Calculated properties

With r2SCAN+rVV10, we obtain for hexagonal Ba₂Cu₂SbP (No. 187) a maximum ρλ over the transport axes of 181 ×10⁻¹⁶ Ω m². Calculations on hexagonal La₃IrAl₃Sn₂ (No. 189) with DFT-r2SCAN yield a maximum ρλ over the transport axes of 45.0 ×10⁻¹⁶ Ω m². Calculations on CaRhIrAs2 (I-4m2) with DFT-r2SCAN yield a maximum ρλ over the transport axes of 17.9 ×10⁻¹⁶ Ω m². Calculations on tetragonal ZrCo₂Ni₄ (No. 139) with DFT-r2SCAN yield a maximum ρλ over the transport axes of 12.1 ×10⁻¹⁶ Ω m² and a current spin polarization of 20 %.